| Compound | Symmetry | Case | Method | Remark | Result |
|---|---|---|---|---|---|
| intermetallic Ti2MnIn | Fm-3m, no. 225 | (100) face | r2SCAN meta-GGA | perhaps lowered by a distortion | surface energy γ 1.3 J m-2 |
| Sc2Sn3N4 | P3m1 | - | r2SCAN+rVV10 | - | ρ 5.28 g/cm^3; decomposition energy (negative if stable) 54 meV/atom; cohesive energy (E_coh) 5.18 eV atom⁻¹; density of states at the Fermi energy 0.17 per eV per atom |
| BaAg4O3 | Pbcm | - | r2SCAN meta-GGA | - | net magnetization 0.0 μB/atom |
| magnesium niobium nitride (Mg2NbN3) | R3c, no. 161 | - | r2SCAN meta-GGA | - | ΔH_f -1.0 eV atom⁻¹ |
| intermetallic Ti4Fe3Zn5 | P-6m2, no. 187 | - | r2SCAN meta-GGA | - | cell volume per atom 14 Å³ per atom |
| copper niobium oxide (Cu5NbO4) | P21/c, no. 14 | - | r2SCAN meta-GGA | the magnetic order is undecided | maximum atomic magnetic moment μ_max 0.27 Bohr magnetons; μ_0M 0.04 T; spin polarization ratio at the Fermi energy (absolute value) 50 %; lowest energy among non-FM spin configurations, referenced to FM 0.0 meV per magnetic atom |
| Co6RhPd | Fm-3m | - | r2SCAN meta-GGA | - | incompressibility 201 GPa |
| lanthanum palladium germanide (La2Pd3Ge) | R-3m, no. 166 | - | derived from r2SCAN and from the RPA on formation and cohesion (on r2SCAN's orbitals) | - | absolute difference between the RPA and DFT formation energies 0.05 eV atom⁻¹ |
| barium nickel chloride (BaNi2Cl6) | P-1, no. 2 | - | r2SCAN+U | - | ρ 3.11 g/cm^3; decomposition energy (negative if stable) 30 meV/atom |
| CrFePtCu | P-1 | - | r2SCAN meta-GGA | - | net magnetization 0.0 μB/atom |
| SiTeSe | P21/c | - | r2SCAN+rVV10 | - | ΔH_f -0.3 eV atom⁻¹ |
| tantalum nitride (Ta3N2) | P31m, no. 157 | - | r2SCAN meta-GGA | - | cell volume per atom 12 Å³ per atom |
| molybdenum bromide (MoBr3) | Fddd, no. 70 | - | a study of an altermagnet's splitting in HSE06 (with r2SCAN+U+rVV10's k-mesh correction) | from a coarse k-mesh | HSE06 mean altermagnetic band splitting 0.029 eV |
| iron niobium oxide (Fe4Nb18O51) | C2/m, no. 12 | - | r2SCAN meta-GGA | - | net magnetization 0.0 μB/atom |
| Ti5Mn4 | P-31m | - | DFT (PBEsol) | - | net magnetization 0.0 μB/atom |
| gold oxide (Au2O) | P4/nmm, no. 129 | no spin | r2SCAN+rVV10 | - | ρ 13.75 g/cm^3; cohesive energy (E_coh) 3.22 eV atom⁻¹; density of states at the Fermi energy 0.173 per eV per atom |
| Ba3Sn4Ge2 | P-3m1 | (0001) surface | r2SCAN meta-GGA | - | surface energy γ 0.7 J m-2 |
| MoO | P21/m | - | r2SCAN meta-GGA | - | ΔH_f -1.5 eV atom⁻¹ |
| MgSi2O5 | Pmmn, no. 59 | - | HSE06 hybrid DFT | - | calculated direct band gap 6.64 eV; ρ 3.71 g/cm^3; decomposition energy (negative if stable) 284 meV/atom |
| MnFe5B3 | Amm2 | - | r2SCAN meta-GGA | - | maximum atomic magnetic moment μ_max 2.86 Bohr magnetons; μ_0M 1.94 T; spin polarization ratio at the Fermi energy (absolute value) 29 %; lowest energy among non-FM spin configurations, referenced to FM 55 meV per magnetic atom |
| Li3Fe4As3P | P4mm | - | r2SCAN meta-GGA | - | cell volume per atom 16 Å³ per atom |
| indium tungsten nitride (InWN3) | P1, no. 1 | - | r2SCAN meta-GGA | - | net magnetization 0.0 μB/atom |
| beryllium nickel oxide (Be4NiO5) | R3m, no. 160 | - | r2SCAN meta-GGA | - | shear modulus of elasticity 95 GPa; elastic modulus 248 GPa |
| erbium rhenium manganese boride (Er2Re4Mn3B6) | R-3m, no. 166 | - | r2SCAN meta-GGA | - | incompressibility 172 GPa |